With LAK on r²SCAN geometries, we obtain for an In atom (bonded to 5 O; to 6 O without the defect; 3.57 Å from the defect) at interstitial H (charge -1; as a hydroxyl; nearest metals Ga at 2.4 Å, Zn at 2.5 Å, Ga at 2.6 Å, Zn at 2.6 Å and Zn at 3.0 Å) in low-density a-InGaZnO4 (ρ = 5.24 g/cm³) (remark: such values missed their lab check, which had only other elements; a learned potential made the glass; metals trap two of the electrons, and in HSE06 such forms are almost never as stable as charge +1; includes a lasting rearrangement of the glass) a C_Q(¹¹⁵In) of -243 MHz.